First-principles data

When the (0001) surface of Ti4Al3 in No. 176 (9.0 Å thick layer) is calculated with HSE06, the work function is 4.37 eV.

We ran LDA on the (0001) surface of TaIr3 in R-3m (11.1 Å film) and found that its work function is 5.19 eV.

When a (010)-oriented film of Cu3GeO4 (~11 Å thick, indexed on the ordered crystal's axes, outermost O replaced by S) is calculated with HSE06 (remark: doubtful), the work function is 5.67 eV.

We ran r2SCAN on a (11-20) film of LaRhGe (about 8 Å thick (on the ordered crystal's own axes), with Si for the outermost Ge) and found that its work function is 3.79 eV.

When the (11-20) surface of Mg4IrPdIn2 in No. 187 (9.2 Å thick layer) is calculated with HSE06, the work function is 4.03 eV.

When the (101) surface of CrSi in P4/nmm (10.3 Å film) is calculated with r2SCAN, the work function is 4.83 eV. Measurements on CrSi (P213) find a work function of 3.47 eV (298 K).

We ran PBEsol on the (11-20) surface of Ru2Ir2CuAl3 in R-3m (10.5 Å film) and found that its work function is 4.95 eV.

We ran PBEsol on the (10-10) surface of Y2RuFe3 in No. 194 (8.7 Å thick layer) and found that its work function is 2.99 eV.

When the (0 0 1) surface of Hf2Pt3 in No. 139 (14.6 Å thick layer) is calculated with PBEsol, the work function is 5.15 eV.

When the (1 0 0) surface of uranium dibismuthide in No. 129 (8.8 Å thick layer) is calculated with PBEsol (remark: not the ground state), the work function is 4.44 eV.

When the (110) surface of NbRu5Si4 in P4/mmm (8.2 Å film) is calculated with PBEsol, the work function is 4.87 eV.

We ran HSE06 on the (1 1 0) surface of RhNi4Al5 in No. 123 (4.1 Å thick layer) and found that its work function is 4.76 eV.